With the study of a defect (r2SCAN, against HSE06's band edges), we obtain for Ga on Ge's site in MgCdGe2P4 (space group I-4) a dopant's formation energy in mid-gap of 0.33 eV.

Calculations on a Li dopant on a Be site in Be2MgS3 (space group #9) with the study of a defect (r2SCAN, against HSE06's band edges, with one trapped carrier's self-interaction removed) yield a dopant's formation energy in mid-gap of -0.02 eV.

Calculations on an Al dopant on a Ti site in Ti4Bi2O11 (space group #15) with the study of a defect (r2SCAN, against HSE06's band edges) yield a dopant's formation energy in mid-gap of 0.47 eV.

Calculations on an Al dopant on a Si site in Ir3Si5 (space group #14) with the study of a defect (r2SCAN, against HSE06's band edges) yield a dopant's formation energy in mid-gap of -0.18 eV.

With the study of a defect (r2SCAN, against HSE06's band edges, with one trapped carrier's self-interaction removed), we obtain for a Pb dopant on a Bi site in Bi2Se3O10 (space group #15) a dopant's formation energy in mid-gap of -0.18 eV.

Calculations on a Li dopant on a Mg site in ordered Mg0.8Cd0.2Se (space group #156) with the study of a defect (r2SCAN+rVV10, against HSE06's band edges, with one trapped carrier's self-interaction removed) yield a dopant's formation energy in mid-gap of 0.06 eV.